Simulation summary

Q: What does HISS give for a complex of N substituting for O and Ta substituting for Hf in m-hafnia (on the O site with 4 Hf neighbours at a mean 2.20 Å, net spin 1 μB at charge +1 and 0 μB at charge 0, in a metastable form at charge +1) (remark: one charge is never the lowest (negative U); such values missed their lab check)?
A: The emission FWHM at 0 K for electron capture in charge state +1 is 0.56 eV.

Q: What does r²SCAN ΔSCF on r²SCAN+rVV10 geometries give for a surface O atom (bonded to Si, and to Y of the adsorbate; accepting an H bond from O; 0.3 Å below the adsorbate-free surface's top heavy atom) beside the adsorbed product of the step O-H* + YCp3 → O-Y(C5H5)2* + CpH on α-cristobalite SiO2(101) with 4.9 Q³ silanols/nm² (coverage 0.61 per nm²) (remark: its lab check passed, but had no case like this; the product may have lower forms)?
A: The O 1s BE (vs. E_vac of the adsorbate-free surface, one-point calibration to experiment) is 535.82 eV, the XPS chemical shift of O 1s from the substrate component is -2.15 eV, the initial-state contribution to the substrate-referenced oxygen 1s binding-energy shift is -1.43 eV and the final-state component of the O 1s CLS (referenced to the substrate line) is -0.72 eV.